Computed values

DD-PBE0 on HSE06 geometries run on rock-salt MgO, missing Mg atom, charge +2, spin 2, about D4h symmetry, nucleus: Mg with 6 O at 2.06 to 2.11 Å, 4.74 Å from the atom with the most spin, mean of 2 alike (remark: HSE06, which gave the structure, may spread the hole too far; the isotropic part lacks core polarization) finished: isotropic part of the ²⁵Mg hyperfine tensor = 0.33 MHz, ²⁵Mg axial hyperfine parameter b (A∥ = a + 2b) = -0.09 MHz